anatase TiO2:In,F (1 In replacing Ti, 1 F replacing O, 16-formula-unit cell), lowest-energy configuration found, zero stress, space group Pmm2, ideal anatase axes a ≤ b; PBEsol on r²SCAN+rVV10 geometries (remark: this method missed its lab check); ion-clamped dielectric constant in the a direction: 6.33; ε^∞_bb: 6.59; clamped-ion dielectric constant in the c direction: 6.01
amorphous phase of In-Ga-Zn-O with 1:4:1 cation stoichiometry, O atom (neighbours Ga at 1.86 Å (which has 4 O), Ga at 1.96 Å (3 O), In at 2.14 Å (6 O); 2.28 Å from the defect) at an O vacancy (charge 0; the missing O was bonded to 3 Ga; nearest metals Ga at 1.2 Å, Ga at 1.7 Å, Ga at 3.0 Å, Zn at 3.1 Å and Ga at 3.5 Å); r²SCAN with half a core hole (remark: such values missed their lab check; a learned potential made the glass); oxygen K-edge absorption threshold shift ΔE relative to the same atom in the absence of the defect: 0.08 eV; O K-edge XAS spectral centroid relative to that of the same atom in the absence of the defect: -0.38 eV
O vacancy near the interface of m-HfO2(001) on a-SiO2, 0.8 Å from interface 2, on the monoclinic HfO2 side; HSE06 (remark: one site in one model; one charge is only metastable; a lower electronic state wasn't relaxed; this method missed its lab check); (-1/-2) charge transition level above the VBM of monoclinic HfO2: 5.91 eV
Ir in Fm-3m, Co impurity on the (111) surface, vicinal (332) face without reconstruction, 12.5 Å terraces separated by close-packed B ledges (triangular microfacets), one Co solute per 8.1 Å of ledge, replacing an outermost-layer Ir atom at the foot of the ledge; r²SCAN+rVV10 on rescaled PBEsol geometries; magnetic moment on the Co atom: 2.0 μB
the gas-phase ion-pair formation e⁻ + CrCp(CO)2(NO) → Cr(CO)2(NO)⁺ + Cp⁻ + e⁻; PBE0-D3(BJ)//ωB97X-D3(BJ) (remark: not checked against measurements; the double hybrid and the other functionals disagree; a ground state's spin is unsure); thermochemical threshold at 0 K: 9.62 eV
bare, unpassivated (001) surface of the C54 polymorph of TiSi2, surface Si atom (bonded to 2 Si and 4 Ti, and to W of the adsorbate; 0.1 Å above the adsorbate-free surface's top heavy atom; one of 2 alike) beside reacted WCl6 (split into Cl3W (on Si and Ti) and 3 × Cl (on Ti)), 0.64 nm⁻² coverage; RPBE ΔSCF on r²SCAN+rVV10 geometries (remark: its lab check passed, but had no case like this; the thin slab distorts; the surface is metastable, as it has a lower form; other products may be lower); Si 2p3/2 core-level binding energy (CLBE, Fermi-level reference, aligned to one measured peak): 98.97 eV; ΔEB(Si 2p3/2) relative to the substrate line: -0.11 eV
amorphous Ga-Zn oxide (Ga:Zn = 2:1), Ga atom (bonded to 4 O; 2.64 Å from the defect) at an O vacancy with one H 2.2 Å away (charge -1; as H on metal; the missing O was bonded to 2 Ga and 1 Zn; the metals nearest to the vacant site are Ga at 1.2 Å, Zn at 1.9 Å, Ga at 2.4 Å, Ga at 2.7 Å and Zn at 3.1 Å); HSE06 on r²SCAN geometries (remark: such values missed their lab check; a learned potential made the glass; metals trap two of the electrons); ⁷¹Ga quadrupolar coupling constant C_Q: 13.3 MHz
polar orthorhombic (Pca21) Hf0.25Zr0.75O2 with Ba on 3.12% of the cation sites and compensating vacancies on 1.56% of the O sites, stress-free, one quasi-random Zr24Hf7BaO63 cell, single domain, axis 1 the long one and 3 along the polarization as counted from fluorite; r²SCAN+rVV10 (remark: not checked against measurements); stress-form piezoelectric constant (e33): -1.58 C/m2; stress-form piezoelectric constant (e31): -1.63 C/m2; stress-form piezoelectric constant (e32): -1.93 C/m2; stress-form piezoelectric constant (e15): -0.26 C/m2; stress-form piezoelectric constant (e24): 0.62 C/m2
amorphous phase of In-Ga-Zn-O with 1:1:4 cation stoichiometry, Ga atom (with a share of the trapped electrons; neighbours O at 1.86, 1.88 and 2.05 Å; nearest metal Zn at 2.41 Å; 2.38 Å from the defect) at an O vacancy holding one H (charge -1; as H on metal; the missing O was bonded to 2 Ga and 2 Zn; nearest metals Zn at 1.3 Å, Ga at 1.9 Å, Ga at 2.4 Å, Zn at 2.5 Å and Zn at 2.9 Å); HSE06 ΔSCF on r²SCAN geometries (remark: not checked against measurements; a learned potential made the glass; metals trap two of the electrons, and in HSE06 such forms are almost never as stable as charge +1; without the cell's charged background, about 0.2 eV higher per unit of positive charge); Ga 2p core-level binding energy shift relative to the Ga average in the defect-free film: -0.47 eV
single V atom on free-standing ML 1H-WS2 with a pair of nearest-neighbour vacant S columns, adsorbed state, 77-atom supercell of the sheet; r²SCAN+rVV10; highest occupied eigenvalue aligned to the electrostatic vacuum potential on the atom's side: -5.15 eV; lowest unoccupied molecular orbital (LUMO) energy with respect to the vacuum on the atom's side of the sheet: -4.55 eV
Ga-Zn-O in the amorphous phase (Ga:Zn at. ratio 1:1), Ga atom (bonded to 4 O; 3.05 Å from the defect) at interstitial H (charge -1; as H on metal; nearest metals Zn at 1.7 Å, Zn at 1.8 Å, Ga at 3.0 Å, Ga at 3.1 Å and Ga at 3.1 Å); HSE06 on r²SCAN geometries (remark: such values missed their lab check; a learned potential made the glass; usually not the lowest form at this charge); ⁷¹Ga quadrupolar coupling constant C_Q: 15.1 MHz
GaN(0001) surface with 3/4 ML OH and 1/4 ML H2O atop the surface Ga atoms, etch step *Ga + *OH + HCl(g) + H2O(g) → *Ga-Cl + H2O(g) + H2O(g) (HCl turning OH into H2O, with H2O as the proton's relay), 1.05 nm² supercell; rev-vdW-DF2//r²SCAN+rVV10 (remark: not checked against measurements; a barrierless path may exist; a higher saddle may lie on the way; the polar slab has an unscreened field; the saddle may be that of another motion; the surface is metastable, as it has a lower form); overall barrier including desorption (largest rise from any state to a later one): 0.97 eV